First-principles data

NaLuPd6O8 (space group Pm-3), dilute Cu solute
functional: r2SCAN meta-GGA
remark: it replaces Pd; with a chemical potential of -0.17 eV for the replaced atom
heat of solution from its element: -0.45 eV

D019 WCo3, dilute solid solution of zirconium
functional: r2SCAN meta-GGA
remark: it replaces W; with a chemical potential of 0.0 eV for the replaced atom
heat of solution from its element: -0.39 eV

AlB2-type ZrB2 (space group P6/mmm), dilute Hf solute on Zr's site
functional: r2SCAN meta-GGA
remark: with a chemical potential of -3.19 eV for the replaced atom
heat of solution from its element: -3.20 eV

Nb5GaSn2 (space group I4/mcm, tetragonal), dilute solid solution of copper
functional: r2SCAN meta-GGA
remark: it replaces Ga; with a chemical potential of -0.94 eV for the replaced atom
heat of solution from its element: 0.29 eV

NbCoAs (space group Pnma, orthorhombic), dilute solid solution of aluminum
functional: r2SCAN meta-GGA
remark: it replaces As; with a chemical potential of -1.25 eV for the replaced atom
heat of solution from its element: -0.89 eV

TaMoN (space group P4/nmm, tetragonal), dilute solid solution of aluminum
functional: r2SCAN meta-GGA
remark: it replaces Ta; with a chemical potential of -1.63 eV for the replaced atom
heat of solution from its element: -0.52 eV

Mo3Co2N (space group P4132), dilute Al solute
functional: r2SCAN meta-GGA
remark: it replaces Co; with a chemical potential of 0.0 eV for the replaced atom
heat of solution from its element: -1.13 eV

Co3Ru (space group P-6m2, hexagonal), dilute solid solution of copper
functional: r2SCAN meta-GGA
remark: it replaces Ru; with a chemical potential of 0.0 eV for the replaced atom
heat of solution from its element: -0.12 eV

orthorhombic NiGe (space group Pnma), dilute Co solute
functional: r2SCAN meta-GGA
remark: it replaces Ni; with a chemical potential of -0.53 eV for the replaced atom
heat of solution from its element: -0.26 eV

dinickel boride (space group I4/mcm, tetragonal), dilute solid solution of silicon
functional: r2SCAN meta-GGA
remark: it replaces B; with a chemical potential of -0.66 eV for the replaced atom
heat of solution from its element: -0.52 eV

rock-salt titanium carbide, dilute F_C
functional: r2SCAN meta-GGA
remark: with a chemical potential of -0.93 eV for the replaced atom
heat of solution from its element: -4.87 eV

Ir3Se8 (space group R-3, rhombohedral), dilute solid solution of manganese
functional: r2SCAN meta-GGA
remark: it replaces Ir; with a chemical potential of -1.3 eV for the replaced atom
heat of solution from its element: -1.83 eV